Simulation summary

Q: What does r2SCAN-D4//ωB97X-D3(BJ) give for the gas-phase dissociation CFClBrI → CFBrI + Cl (remark: not checked against measurements)?
A: The BDE(0 K) is 2.98 eV.

Task: estimate the B2GP-PLYP-D3(BJ)//ωB97X-D3(BJ) result for the gas-phase dissociation AgF2 → AgF + F (remark: not checked against measurements).
Answer: BDE(0 K) 1.86 eV

Q: What does B2GP-PLYP-D3(BJ)//ωB97X-D3(BJ) give for the gas-phase dissociation ZrCl3(NEtMe) → ZrCl2(NEtMe) + Cl (remark: not checked against measurements)?
A: The BDE(0 K) is 5.10 eV.

Q: What does ωB97M-V//ωB97X-D3(BJ) give for the unimolecular decomposition of GaBr<sub>3</sub>(C<sub>2</sub>H<sub>4</sub>)(g) to GaBr<sub>2</sub>(C<sub>2</sub>H<sub>4</sub>)(g) and Br(g) (remark: not checked against measurements)?
A: The BDE(0 K) is 3.46 eV.

Task: estimate the PBE0-D3(BJ)//ωB97X-D3(BJ) result for the gas-phase dissociation Ti(SH)2 → Ti(SH) + SH (remark: not checked against measurements).
Answer: BDE(0 K) 3.68 eV

Q: What does PBE0-D3(BJ)//ωB97X-D3(BJ) give for the gas-phase dissociation Al(SiH3)3 → Al(SiH3)2 + SiH3 (remark: not checked against measurements)?
A: The BDE(0 K) is 2.77 eV.

Q: What does PBE0-D3(BJ)//ωB97X-D3(BJ) give for the unimolecular decomposition of Sn(GeH<sub>3</sub>)Cl<sub>3</sub>(g) to Sn(GeH<sub>3</sub>)Cl<sub>2</sub>(g) and Cl(g) (remark: not checked against measurements)?
A: The BDE(0 K) is 3.62 eV.

Q: What does B2GP-PLYP-D3(BJ)//ωB97X-D3(BJ) give for vapor-phase Zn(O<sub>2</sub>CH)<sub>2</sub> splitting into neutral Zn(O<sub>2</sub>CH) and O<sub>2</sub>CH fragments (remark: not checked against measurements)?
A: The BDE(0 K) is 4.62 eV.

Task: estimate the B2GP-PLYP-D3(BJ)//ωB97X-D3(BJ) result for the gas-phase dissociation S(OH)(OEt) → S(OEt) + OH (remark: not checked against measurements).
Answer: BDE(0 K) 3.01 eV

Q: What does r2SCAN-D4//ωB97X-D3(BJ) give for the gas-phase dissociation TeCl(NMe2) → TeCl + NMe2 (remark: not checked against measurements)?
A: The BDE(0 K) is 1.79 eV.

Task: estimate the ωB97M-V//ωB97X-D3(BJ) result for the gas-phase dissociation ZrCl4(SMe2) → ZrCl3(SMe2) + Cl (remark: not checked against measurements).
Answer: BDE(0 K) 4.69 eV

Task: estimate the B2GP-PLYP-D3(BJ)//ωB97X-D3(BJ) result for the unimolecular decomposition of CuBr<sub>2</sub>(g) to CuBr(g) and Br(g) (remark: not checked against measurements; the double hybrid and the other functionals disagree).
Answer: BDE(0 K) 1.30 eV

Task: estimate the PBE0-D3(BJ)//ωB97X-D3(BJ) result for the gas-phase dissociation Si(OH)2(OMe)2 → Si(OH)(OMe)2 + OH (remark: not checked against measurements).
Answer: BDE(0 K) 5.63 eV

Q: What does r2SCAN-D4//ωB97X-D3(BJ) give for the unimolecular decomposition of WOCl<sub>4</sub>(AsH<sub>3</sub>)(g) to WOCl<sub>3</sub>(AsH<sub>3</sub>)(g) and Cl(g) (remark: not checked against measurements)?
A: The BDE(0 K) is 2.80 eV.

Task: estimate the ωB97M-V//ωB97X-D3(BJ) result for the gas-phase dissociation AlPhCl → AlPh + Cl (remark: not checked against measurements).
Answer: BDE(0 K) 3.49 eV

Q: What does r2SCAN-D4//ωB97X-D3(BJ) give for the gas-phase dissociation CoCp(PH3) → CoCp + PH3 (remark: not checked against measurements)?
A: The BDE(0 K) is 1.90 eV.